First-principles data

r2SCAN+D3(BJ) gives POCl₃ (Pmn2₁, no. 31) (remark: doubtful) a hole mass (harmonic mean over directions) of 2.563 m_e.
PET-OMat-S (machine-learned potential) gives Mn₂FePd₉ (P-3m1, no. 164) (remark: without LO-TO splitting) a highest zone-center phonon of 223 cm⁻¹.